crystal & symmetry & theory & remark & E$_{form}$ [eV per atom] \\
\hline
Ag3 Au3 Hf2 Zn3 Zr1 & Imm2 & LDA & doubtful: it includes the strain energy of another functional's geometry & -0.34 \\